{"formula": "monoclinic In₃Cu₅O₄", "sg": "C2/m, No. 12", "case": "P = 20 GPa", "xc": "GGA-PBE", "electronic DOS in a window of about ±0.4 eV centered on the Fermi energy [states/eV per atom]": 0.274}
{"formula": "hexagonal Sc₁₂MnCoTe₄", "sg": "P-62m, No. 189", "case": "P = 2 GPa", "xc": "GGA-PBE", "electronic DOS in a window of about ±0.4 eV centered on the Fermi energy [states/eV per atom]": 0.996}
{"formula": "orthorhombic CuRuPCl", "sg": "Pmm2, No. 25", "xc": "PBE+D3(BJ)", "electronic DOS in a window of about ±0.4 eV centered on the Fermi energy [states/eV per atom]": 0.694}
{"formula": "hexagonal tungsten trisulphide", "sg": "P6/mmm, No. 191", "case": "P = 4 GPa", "xc": "GGA-PBEsol", "electronic DOS in a window of about ±0.4 eV centered on the Fermi energy [states/eV per atom]": 0.524}
{"formula": "SnSe2", "case": "sheet, on the lattice of WSe2", "xc": "DFT-LDA", "electronic DOS in a window of about ±0.4 eV centered on the Fermi energy [states/eV per atom]": 0.511}
{"formula": "Ti2Al3C4", "sg": "P63/mmc", "case": "on the lattice of Hf2Al3C4", "xc": "vdW-DF-cx", "electronic DOS in a window of about ±0.4 eV centered on the Fermi energy [states/eV per atom]": 0.186}
{"formula": "monoclinic Sn₂Si₄C₅Ge", "sg": "Cm, No. 8", "case": "[010]–[100] shear strain: +2.25%", "xc": "GGA-PBEsol", "electronic DOS in a window of about ±0.4 eV centered on the Fermi energy [states/eV per atom]": 0.126, "strain energy [meV/atom]": 1.794, "tangential stress [GPa]": 1.903}
{"formula": "Pt7PdGeSi7", "sg": "Pm", "case": "+1.5% uniaxial strain along [001], other dimensions held", "xc": "rev-vdW-DF2", "electronic DOS in a window of about ±0.4 eV centered on the Fermi energy [states/eV per atom]": 0.286}
{"formula": "tetragonal EuBi₃", "sg": "P4/mmm, No. 123", "case": "ε_biax = +0.75% in the (001) plane", "xc": "WC", "electronic DOS in a window of about ±0.4 eV centered on the Fermi energy [states/eV per atom]": 1.103, "highest spin moment of any atom [μ_B]": 6.745}
{"formula": "K3NaCrCl6", "sg": "R-3m", "case": "at 8 GPa", "xc": "r2SCAN meta-GGA", "electronic DOS in a window of about ±0.4 eV centered on the Fermi energy [states/eV per atom]": 0.208, "degree of spin polarisation around EF [%]": 100, "highest spin moment of any atom [μ_B]": 3.746}
{"formula": "monoclinic Ti₄Cr₃N₇", "sg": "C2/m, No. 12", "case": "at the lattice parameters of Zr₄Cr₃N₇", "xc": "GGA-PBEsol", "electronic DOS in a window of about ±0.4 eV centered on the Fermi energy [states/eV per atom]": 0.478, "degree of spin polarisation around EF [%]": 2.84, "highest spin moment of any atom [μ_B]": 2.700}
{"formula": "VFe", "sg": "Cmmm", "case": "on the lattice of MoFe", "xc": "GGA-PBE", "electronic DOS in a window of about ±0.4 eV centered on the Fermi energy [states/eV per atom]": 1.044, "highest spin moment of any atom [μ_B]": 2.180, "measured": "unstrained VFe (Pm-3m): ordered moment = 0.9 μB (for Fe, ordered alloy, sublattice average, slight atomic disorder, neutron diffraction)"}